Simulation summary

According to AM05, C substituting for O (site 8 of 9) in Ti5O9 (P-1) (1 in 18) has an average DOS within approximately ±0.4 eV of the Fermi level of 0.512 states/eV per atom, a net μ_spin per cell of 0.002 Bohr magnetons and a largest local spin magnetic moment μ_spin of 0.000 Bohr magnetons.
According to r2SCAN, a neutral S vacancy in La8GeTe4S3 (R-3m) (32-atom cell) has an average DOS within approximately ±0.4 eV of the Fermi level of 0.512 states/eV per atom.
According to optB86b-vdW, Pb substituting for Si in orthorhombic PtSi (Pnma) (25% Pb) has an average DOS within approximately ±0.4 eV of the Fermi level of 0.338 states/eV per atom.
According to r2SCAN, PtCu4Ni2 (P-1, #2) has an average DOS within approximately ±0.4 eV of the Fermi level of 0.827 states/eV per atom and a mixing energy relative to PtNi6 and PtCu6 in the R-3 structure of 37.01 meV per atom.
According to vdW-DF3-opt2, a Sb-for-Pb substitution (Sb_Pb) (9-fold site) in Sr5Pb3F (Fmmm, #69) (site fraction 1/12) has an average DOS within approximately ±0.4 eV of the Fermi level of 0.549 states/eV per atom.
At the rMS-RPBEl level, a W-for-Cr substitution (W_Cr) in CrGa4 (R-3m, #166) (site fraction 1/5) shows an average DOS within approximately ±0.4 eV of the Fermi level of 0.224 states/eV per atom.
According to r²SCAN-L, Ti6PdSn (Pm-3) has an average DOS within approximately ±0.4 eV of the Fermi level of 1.222 states/eV per atom.
At the HSE06 level, a La-for-vanadium substitution (La_V) (site 3 of 3) in V5S8 (pentavanadium octasulfide) (C2/m, #12) (site fraction 1/10) shows an average DOS within approximately ±0.4 eV of the Fermi level of 0.016 states/eV per atom, a net μ_spin per cell of 16 Bohr magnetons and a largest local spin magnetic moment μ_spin of 1.935 Bohr magnetons.